Formula & Space group & System & Functional & Remark & Result & experiment \\
\hline
CuInH2O2 & P-4m2 & at a pressure of 6 GPa & PBE+D3(BJ) & doubtful & density of states within about 0.2 eV of the Fermi level 0.088 states/eV per atom & - \\
VNbN2 & Pmm2 & - & WC & - & density of states within about 0.2 eV of the Fermi level 0.138 states/eV per atom & - \\
titanium mononitride & - & with the lattice vectors of ScN & DFT (PBE) & - & density of states within about 0.2 eV of the Fermi level 0.559 states/eV per atom; mean Fermi velocity 5.642 10⁵ m/s; shear modulus (Hill average) 99.93 GPa; Young's modulus (Hill average) 231.7 GPa; elastic constant C11 203.8 GPa; elastic constant C12 68.14 GPa & unstrained TiN (cubic, Fm-3m): shear modulus = 192 GPa, Young's modulus = 370 GPa \\
LuGaSb & Imma & - & DFT (PBE) & - & density of states within about 0.2 eV of the Fermi level 0.433 states/eV per atom & - \\
Mn2PAs & Pmn21 & - & DFT (PBE) & doubtful: the average over energy may be far from the value at the Fermi level itself, and can even change the other way & density of states within about 0.2 eV of the Fermi level 0.536 states/eV per atom & - \\
CoPd3 & P4/mmm & on the lattice of CoNi3 & WC & - & density of states within about 0.2 eV of the Fermi level 1.262 states/eV per atom; mean Fermi velocity 2.941 10⁵ m/s; spin polarisation near the Fermi level -13.76 %; largest spin moment on one atom 1.039 μB & unstrained CoPd3 (phase not stated): ordered moment = 1.92 μB (for Co, neutron diffraction) \\
Ta5Nb & P2/m & +0.5% biaxial strain in the (001) plane & DFT (PBEsol) & - & density of states within about 0.2 eV of the Fermi level 1.316 states/eV per atom; energy relative to the unstrained cell 0.790 meV/atom; mean in-plane stress, positive in tension 1.382 GPa & - \\
Ba2ScVN4 & P4mm & - & DFT (PBE) & doubtful & density of states within about 0.2 eV of the Fermi level 0.148 states/eV per atom & - \\
ordered Ta0.5Nb0.5S1.5Se0.5 & P3m1 & (0001) in-plane biaxial strain of +1.6%, no out-of-plane cell relaxation & optB88-vdW & - & density of states within about 0.2 eV of the Fermi level 0.876 states/eV per atom & - \\
MoSnSSe3 & P3m1 & - & DFT-LDA & - & density of states within about 0.2 eV of the Fermi level 0.363 states/eV per atom & - \\
AgAuLa2Sb4 & P-4m2 & - & DFT (PBEsol) & - & density of states within about 0.2 eV of the Fermi level 0.281 states/eV per atom & - \\
NbNH & Pmn21 & - & TPSS & - & density of states within about 0.2 eV of the Fermi level 0.711 states/eV per atom & - \\
VHI & P63/mmc & at 8 GPa & r2SCAN meta-GGA & - & density of states within about 0.2 eV of the Fermi level 0.958 states/eV per atom; spin polarisation near the Fermi level 100 %; largest spin moment on one atom 2.572 μB & - \\
Ca2TiMnO6 & P4/mmm & at 12 GPa & DFT-LDA & not the ground state; doubtful & density of states within about 0.2 eV of the Fermi level 0.103 states/eV per atom; spin polarisation near the Fermi level 74.70 % & - \\
FeCo & Pm-3m & - & DFT (PBE) & - & density of states within about 0.2 eV of the Fermi level 0.719 states/eV per atom; spin polarisation near the Fermi level -62.41 %; largest spin moment on one atom 2.749 μB & ordered moment = 3.05 μB (ordered CsCl type, for Fe, approximate) \\
HfCu5 & F-43m & at 10 GPa & PW91 & - & density of states within about 0.2 eV of the Fermi level 0.535 states/eV per atom & - \\
Au6SnGe & Pmm2 & - & PW91 & - & density of states within about 0.2 eV of the Fermi level 0.279 states/eV per atom & - \\
L10 AuCu & P4/mmm & - & DFT (PBEsol) & - & density of states within about 0.2 eV of the Fermi level 0.286 states/eV per atom & - \\
GaIn2Sb2As & P3m1 & - & TPSS & - & density of states within about 0.2 eV of the Fermi level 0.082 states/eV per atom & - \\
Al3Ga2N4As & R3m & - & DFT (PBE) & doubtful & density of states within about 0.2 eV of the Fermi level 0.121 states/eV per atom & - \\
CuGeO2 & P4/nmm & with the lattice vectors of SnGeO2 & DFT-LDA & - & density of states within about 0.2 eV of the Fermi level 0.241 states/eV per atom & - \\
Co2NiSi6 & I4/mmm & -1.2% biaxial strain in the (001) plane & DFT (PBE) & - & density of states within about 0.2 eV of the Fermi level 0.256 states/eV per atom; energy relative to the unstrained cell 2.405 meV/atom; mean in-plane stress, positive in tension -2.451 GPa & - \\
Cd3SrO4 & Pm-3m & - & DFT (PBE) & doubtful & density of states within about 0.2 eV of the Fermi level 0.028 states/eV per atom & - \\
Ti2ZrN3 & Immm & - & AM05 & - & density of states within about 0.2 eV of the Fermi level 0.416 states/eV per atom & - \\
Ni2TiSrAs2 & R3m & with the lattice vectors of SrTiNi2Sb2 & DFT (PBEsol) & - & density of states within about 0.2 eV of the Fermi level 0.334 states/eV per atom & - \\
hcp technetium & - & - & DFT (PBEsol) & - & density of states within about 0.2 eV of the Fermi level 0.967 states/eV per atom; mean Fermi velocity 5.172 10⁵ m/s; melting point 2515 K & melting point = 2200 °C \\
GaRu & Pm-3m & with the lattice vectors of CoGa & r2SCAN meta-GGA & - & density of states within about 0.2 eV of the Fermi level 0.686 states/eV per atom; mean Fermi velocity 5.859 10⁵ m/s & - \\
Ta2Nb3C5 & R-3m & +0.5% biaxial strain in the (0001) plane & DFT (PBE) & - & density of states within about 0.2 eV of the Fermi level 0.376 states/eV per atom; energy relative to the unstrained cell 0.928 meV/atom; mean in-plane stress, positive in tension 2.933 GPa & - \\
Ga6WZr & C2/m & (010) in-plane biaxial strain of +2%, no out-of-plane cell relaxation & vdW-DF-cx & - & density of states within about 0.2 eV of the Fermi level 0.355 states/eV per atom & - \\
VNbC2 & R3m & with the lattice vectors of NbSiC2 & DFT (PBEsol) & - & density of states within about 0.2 eV of the Fermi level 0.540 states/eV per atom; mean Fermi velocity 3.345 10⁵ m/s; Drude plasma energy (mean over directions) 4.114 eV; Drude plasma energy (in the basal plane) 4.240 eV; Drude plasma energy (along c) 3.850 eV; resistivity times mean free path, ρλ (mean over directions) 11.41 10⁻¹⁶ Ω m² & - \\
ordered In0.5Ga0.5As0.5Sb0.5 & R3m & +3% (0001) biaxial strain & DFT-LDA & - & density of states within about 0.2 eV of the Fermi level 0.104 states/eV per atom; energy relative to the unstrained cell 14.67 meV/atom; mean in-plane stress, positive in tension 2.777 GPa & - \\
L21 Co2FeSi & - & - & DFT (PBEsol) & doubtful & density of states within about 0.2 eV of the Fermi level 0.873 states/eV per atom; spin polarisation near the Fermi level -57.24 % & - \\